Compound, Symmetry, observed, Method, Remark, Result
I41/amd YSi2(103) on R-3m KSmS2(10-14), -, -, r²SCAN+rVV10, -, shortest distance across 2.26 Å; interface dipole 1.21 eV
Ti2Ni8IrPtAl4, "Cmm2, no. 35", -, r2SCAN meta-GGA, -, energy of formation -0.6 eV per atom
C2/m Ni3Sn4(001) on P-4m2 InGaSb2(001) [zincblende (100)], -, -, r²SCAN+rVV10 with HSE06 band edges, this method failed a lab check: a barrier's change between two metals on one substrate, electron barrier 0.129 eV; hole barrier -0.0161 eV
film of LiCl (100) on Cd2GeAs4 (001), -, -, r²SCAN+rVV10, -, work of separation 0.274 J/m²; shortest distance across 2.75 Å; interface dipole 0.0880 eV
hollandite TiO2, I4/m, "TiO2 (anatase, I41/amd): smallest direct gap = 3.5 eV", r2SCAN meta-GGA, -, computed least direct gap 3.08 eV
junction between BaHf0.25Ti0.75O3 and SrHfO3 (substrate: SrHfO3(001)), -, -, a dielectric-dependent hybrid with spin–orbit coupling, -, hole barrier from the first layer into the second 0.703 eV; computed first layer's gap 3.35 eV; computed second layer's gap 6.44 eV
film of V3B2 (100) on MgSb2O6 (001), -, -, r²SCAN+rVV10, -, shortest distance across 1.80 Å; interface dipole -1.60 eV
Fm-3m YSb(100) on P4/nmm PrOCl(001), -, -, r²SCAN+rVV10, this method failed a lab check: work of separation, work of separation 0.322 J/m²
film of MgCl2 (0001) on ZrS2 (0001), -, -, r²SCAN+rVV10, -, work of separation 0.235 J/m²; shortest distance across 3.67 Å; interface dipole -0.0588 eV
scandium orthoaluminate (ScAlO3), "P63/mmc, no. 194", -, r2SCAN meta-GGA, -, energy of formation -3.6 eV per atom
InSeS, "P21/c, no. 14", -, r²SCAN+rVV10, -, density 4.84 g/cm³; energy above competing phases 94 meV/atom; cohesive energy 3.33 eV/atom
PbS (111)/La2O2S (0001) junction, -, -, r²SCAN+rVV10 with HSE06 band edges, -, valence offset (film less substrate) 1.71 eV; conduction offset (film less substrate) -1.93 eV
"film of BaF2 (111) on AgAlTe2 (101), coincidence cell 2", -, -, r²SCAN+rVV10, -, work of separation 0.555 J/m²; shortest distance across 1.71 Å; interface dipole -1.06 eV
P42/mnm RuO2(100) on F-43m InAs(110), -, -, r²SCAN+rVV10, -, shortest distance across 1.84 Å; interface dipole 1.54 eV
"film of LiF (100) on CaCl2 (010), coincidence cell 3", -, -, r²SCAN+rVV10, -, work of separation 0.134 J/m²; shortest distance across 2.42 Å; interface dipole -2.47 eV
PrCd (100) contact to KF (100), -, -, r²SCAN+rVV10 with HSE06 band edges, this method failed a lab check: a barrier's change between two metals on one substrate; 4f levels left out, electron barrier 0.438 eV; hole barrier 7.96 eV
film of Ag (100) on KZnF3 (100), -, -, r²SCAN+rVV10, -, shortest distance across 2.55 Å; interface dipole -0.202 eV
Lu3Zr4O12, "R3, no. 146", -, r2SCAN meta-GGA, -, density 7.56 g/cm³; energy above competing phases 46 meV/atom; cohesive energy 7.39 eV/atom; states at Fermi level 0.10 per eV per atom
In0.0625Ga0.9375As0.5625Sb0.4375/AlAs on In0.0625Ga0.9375As(001), -, -, HSE06 with spin–orbit coupling, -, electron barrier from the first layer into the second 0.0162 eV; hole barrier from the first layer into the second 1.21 eV; computed first layer's gap 0.751 eV; computed second layer's gap 1.97 eV
CuBeAlSi2S7 (10-10) surface, "P31, no. 144", -, r2SCAN meta-GGA, -, surface energy 0.4 J/m²
film of V3Sn (111) on BeO (10-10), -, -, r²SCAN+rVV10, this method failed a lab check: work of separation, work of separation 1.32 J/m²
Ba2Nb5O9 (001) contact to AlSb (110), -, -, r²SCAN+rVV10 with HSE06 band edges, this method failed a lab check: a barrier's change between two metals on one substrate, electron barrier 0.584 eV; hole barrier 0.970 eV
MoSeS/PtTeS van der Waals heterostructure, -, -, r²SCAN+rVV10 with HSE06 band edges, -, electron barrier from the lower sheet into the upper 0.841 eV
film of BaF2 (110) on B6As (10-11), -, -, r²SCAN+rVV10, -, work of separation 0.217 J/m²; shortest distance across 3.24 Å; interface dipole -0.460 eV